Computed values

Task: estimate the DFT-r2SCAN result for tetragonal K2MgB4N4H20 (I41/a, #88).
Answer: Pugh ratio (K/G) 2.59, speed of sound (longitudinal) 4.24 km s⁻¹, transverse sound velocity 2.14 km s⁻¹, Debye velocity 2.40 km s⁻¹, Debye temperature 333 K and theoretical minimum κL 1.0 W/(m K)

Task: estimate the DFT-r2SCAN result for monoclinic Zr2CuGe (P21/m, #11) (remark: metallic, and in good metals electrons carry most of the heat).
Answer: Pugh ratio (K/G) 1.98, speed of sound (longitudinal) 5.58 km s⁻¹, transverse sound velocity 3.07 km s⁻¹, Debye velocity 3.42 km s⁻¹, Debye temperature 386 K and theoretical minimum κL 0.94 W/(m K)

Task: estimate the r2SCAN+rVV10 result for tetragonal Tl2CdGeS4 (I-42m, #121).
Answer: Pugh ratio (K/G) 2.52, speed of sound (longitudinal) 3.00 km s⁻¹, transverse sound velocity 1.53 km s⁻¹, Debye velocity 1.71 km s⁻¹, Debye temperature 176 K and theoretical minimum κL 0.40 W/(m K)

Task: estimate the DFT-r2SCAN result for orthorhombic Y4CuS3 (Cmmm, #65) (remark: metallic, and in good metals electrons carry most of the heat).
Answer: Pugh ratio (K/G) 1.94, speed of sound (longitudinal) 5.39 km s⁻¹, transverse sound velocity 2.98 km s⁻¹, Debye velocity 3.32 km s⁻¹, Debye temperature 354 K and theoretical minimum κL 0.81 W/(m K)

Task: estimate the DFT-r2SCAN result for tetragonal RhAgZn2 (P4/mmm, #123) (remark: metallic, and in good metals electrons carry most of the heat).
Answer: Pugh ratio (K/G) 2.51, speed of sound (longitudinal) 4.84 km s⁻¹, transverse sound velocity 2.47 km s⁻¹, Debye velocity 2.77 km s⁻¹, Debye temperature 340 K and theoretical minimum κL 0.93 W/(m K)

Q: What does DFT-r2SCAN give for orthorhombic SrZn2Ga5 (Immm, #71) (remark: metallic, and in good metals electrons carry most of the heat)?
A: The Pugh ratio (K/G) is 1.89, the speed of sound (longitudinal) is 4.10 km s⁻¹, the transverse sound velocity is 2.29 km s⁻¹, the Debye velocity is 2.55 km s⁻¹, the Debye temperature is 282 K and the theoretical minimum κL is 0.67 W/(m K).

Task: estimate the DFT-r2SCAN result for monoclinic Ba2AlSn3 (Cm, #8) (remark: metallic, and in good metals electrons carry most of the heat).
Answer: Pugh ratio (K/G) 1.48, speed of sound (longitudinal) 3.67 km s⁻¹, transverse sound velocity 2.19 km s⁻¹, Debye velocity 2.42 km s⁻¹, Debye temperature 222 K and theoretical minimum κL 0.42 W/(m K)

Q: What does DFT-r2SCAN give for tetragonal Ta3Nb2Au (P4/mmm, #123) (remark: metallic, and in good metals electrons carry most of the heat)?
A: The Pugh ratio (K/G) is 3.69, the speed of sound (longitudinal) is 4.33 km s⁻¹, the transverse sound velocity is 1.93 km s⁻¹, the Debye velocity is 2.18 km s⁻¹, the Debye temperature is 248 K and the theoretical minimum κL is 0.67 W/(m K).

Task: estimate the DFT-r2SCAN result for tetragonal Y2Pt4CuAl3 (P-4m2, #115) (remark: metallic, and in good metals electrons carry most of the heat).
Answer: Pugh ratio (K/G) 3.50, speed of sound (longitudinal) 4.37 km s⁻¹, transverse sound velocity 1.99 km s⁻¹, Debye velocity 2.24 km s⁻¹, Debye temperature 255 K and theoretical minimum κL 0.68 W/(m K)

Q: What does DFT-r2SCAN give for HfSnF6 (Fm-3m)?
A: The Pugh ratio (K/G) is 3.85, the speed of sound (longitudinal) is 4.29 km s⁻¹, the transverse sound velocity is 1.88 km s⁻¹, the Debye velocity is 2.13 km s⁻¹, the Debye temperature is 228 K and the theoretical minimum κL is 0.58 W/(m K).

Q: What does DFT-r2SCAN give for monoclinic NaBaScSi2O7 (P21/m, #11)?
A: The Pugh ratio (K/G) is 2.04, the speed of sound (longitudinal) is 6.42 km s⁻¹, the transverse sound velocity is 3.50 km s⁻¹, the Debye velocity is 3.90 km s⁻¹, the Debye temperature is 489 K and the theoretical minimum κL is 1.3 W/(m K).

Task: estimate the r2SCAN+rVV10 result for monoclinic NbSe2Br2 (C2/m, #12).
Answer: Pugh ratio (K/G) 1.71, speed of sound (longitudinal) 3.03 km s⁻¹, transverse sound velocity 1.74 km s⁻¹, Debye velocity 1.93 km s⁻¹, Debye temperature 195 K and theoretical minimum κL 0.42 W/(m K)

Task: estimate the DFT-r2SCAN result for cubic VWMoCr (F-43m, #216) (remark: metallic, and in good metals electrons carry most of the heat).
Answer: Pugh ratio (K/G) 1.82, speed of sound (longitudinal) 5.37 km s⁻¹, transverse sound velocity 3.02 km s⁻¹, Debye velocity 3.36 km s⁻¹, Debye temperature 413 K and theoretical minimum κL 1.1 W/(m K)

Q: What does DFT-r2SCAN give for orthorhombic SmPdSi (Pnma, #62) (remark: metallic, and in good metals electrons carry most of the heat)?
A: The Pugh ratio (K/G) is 2.08, the speed of sound (longitudinal) is 4.70 km s⁻¹, the transverse sound velocity is 2.54 km s⁻¹, the Debye velocity is 2.84 km s⁻¹, the Debye temperature is 313 K and the theoretical minimum κL is 0.75 W/(m K).

Task: estimate the r2SCAN+U result for triclinic AgCrOF4 (P-1, #2) (remark: metallic, and in good metals electrons carry most of the heat).
Answer: Pugh ratio (K/G) 2.06, speed of sound (longitudinal) 4.59 km s⁻¹, transverse sound velocity 2.49 km s⁻¹, Debye velocity 2.78 km s⁻¹, Debye temperature 354 K and theoretical minimum κL 0.97 W/(m K)

Q: What does DFT-r2SCAN give for barium chlorapatite (Ba5(PO4)3Cl)?
A: The Pugh ratio (K/G) is 2.07, the speed of sound (longitudinal) is 4.81 km s⁻¹, the transverse sound velocity is 2.60 km s⁻¹, the Debye velocity is 2.91 km s⁻¹, the Debye temperature is 338 K and the theoretical minimum κL is 0.85 W/(m K).